rev-vdW-DF2 run on SiH2CH3 on CH3-covered, Si-terminated CoSi2(111) (CH3 coverage 5.4 nm⁻²), cell cross-section 1.12 nm^2 (remark: the surface itself rearranges) finished: minimum adsorbate–surface Si–Co distance = 2.21 Å, shortest silicon-silicon bond from adsorbate to surface = 2.52 Å, minimum adsorbate–surface H–Si distance = 1.68 Å, intramolecular C–H bond length of the adsorbed species = 1.10 Å, intramolecular C–Si bond length of the adsorbed species = 1.89 Å, length of the longest Si-H bond within the adsorbed species = 1.75 Å